First-principles data

Ru(EtCp)2 adsorbed on bare hexagonal La2O3(0001), coverage 0.83 per nm², intact | r2SCAN+rVV10 | surface deformation energy: 0.02 eV | E(adsorbate in adsorbed geometry) − E(relaxed free adsorbate): 0.05 eV | interaction energy of the strained adsorbate and surface in the distortion/interaction analysis: -1.01 eV | change in nonlocal dispersion energy on adsorption: -0.70 eV
TaCl5 adsorbed on an amorphous HfO2 surface carrying 6.7 F per nm², intact molecule, surface coverage 0.84 nm^-2 | r2SCAN+rVV10 (remark: one small patch, and a learned potential made the glass; the surface is metastable, as it has a lower form) | surface deformation energy: 0.78 eV | E(adsorbate in adsorbed geometry) − E(relaxed free adsorbate): 0.72 eV | interaction energy of the strained adsorbate and surface in the distortion/interaction analysis: -3.51 eV | change in nonlocal dispersion energy on adsorption: -0.61 eV | change in zero-point energy upon adsorption: 0.03 eV | highest harmonic vibrational frequency of the adsorbate: 462 cm⁻¹
SiMe3(NMe2) adsorbed on GaAs(100)-(2×2), ending in As-S pairs, intact molecule, surface coverage 0.78 nm^-2 | r2SCAN+rVV10 | surface deformation energy: 0.04 eV | E(adsorbate in adsorbed geometry) − E(relaxed free adsorbate): 0.07 eV | interaction energy of the strained adsorbate and surface in the distortion/interaction analysis: -0.78 eV | change in nonlocal dispersion energy on adsorption: -0.46 eV
tantalum(V) dimethylamide adsorbed on the bare (111) surface of Pt, intact molecule, surface coverage 0.94 nm^-2 | r2SCAN+rVV10 (remark: partly dissociated, with a bond stretched by over 18%) | surface deformation energy: 0.85 eV | E(adsorbate in adsorbed geometry) − E(relaxed free adsorbate): 5.00 eV | interaction energy of the strained adsorbate and surface in the distortion/interaction analysis: -8.01 eV | change in nonlocal dispersion energy on adsorption: -1.73 eV
MoCl5 on GaN(0001), top Ga atoms three-quarters OH-terminated and one-quarter H2O-terminated, intact molecule, surface coverage 0.95 nm^-2 | r2SCAN+rVV10 (remark: the slab has an unscreened polarization field; the surface is metastable, as it has a lower form; at best metastable, as a reacted form is lower in r2SCAN+rVV10; a bond of the surface opens) | surface deformation energy: 3.34 eV | E(adsorbate in adsorbed geometry) − E(relaxed free adsorbate): 1.83 eV | interaction energy of the strained adsorbate and surface in the distortion/interaction analysis: -6.97 eV | change in nonlocal dispersion energy on adsorption: -0.56 eV | change in zero-point energy upon adsorption: 0.04 eV | highest harmonic vibrational frequency of the adsorbate: 380 cm⁻¹
HBr on unpassivated Si(111) (2×2) with adatoms and rest atoms, intact molecule, surface coverage 0.65 nm^-2 | r2SCAN+rVV10 (remark: at best metastable, as a reacted form is lower in r2SCAN+rVV10) | surface deformation energy: 0.06 eV | E(adsorbate in adsorbed geometry) − E(relaxed free adsorbate): 0.40 eV | interaction energy of the strained adsorbate and surface in the distortion/interaction analysis: -0.89 eV | change in nonlocal dispersion energy on adsorption: -0.08 eV | change in zero-point energy upon adsorption: -0.02 eV | highest harmonic vibrational frequency of the adsorbate: 912 cm⁻¹
CO adsorbed on α-Al2O3(1-102) fluorinated to 8.2 terminal (μ1) F and 8.2 bridging F per nm², intact molecule, surface coverage 0.82 nm^-2 | r2SCAN+rVV10 (remark: the surface is metastable, as it has a lower form) | surface deformation energy: 0.03 eV | E(adsorbate in adsorbed geometry) − E(relaxed free adsorbate): 0.00 eV | interaction energy of the strained adsorbate and surface in the distortion/interaction analysis: -0.22 eV | change in nonlocal dispersion energy on adsorption: -0.10 eV | change in zero-point energy upon adsorption: 0.03 eV | highest harmonic vibrational frequency of the adsorbate: 2213 cm⁻¹
acetylacetone (enol) adsorbed on α-cristobalite SiO2(101) with 4.9 NH2 per nm², intact molecule, surface coverage 0.61 nm^-2 | r2SCAN+rVV10 (remark: the surface is metastable, as it has a lower form) | surface deformation energy: 0.07 eV | E(adsorbate in adsorbed geometry) − E(relaxed free adsorbate): 0.03 eV | interaction energy of the strained adsorbate and surface in the distortion/interaction analysis: -0.72 eV | change in nonlocal dispersion energy on adsorption: -0.30 eV